{"compound": "Ru", "space_group": "P63/mmc, no. 194", "system": "triangular Ru island of 6 atoms on the (0001) surface, unreconstructed, monolayer-high, unfaulted stacking, 6×6 supercell, B-type step edges (triangular microfacets)", "method": "DFT-PBEsol", "energy lowering due to structural relaxation [eV]": 1.29, "mean intra-island bond length [angstrom]": 2.56, "average height above the clean terrace [angstrom]": 1.98}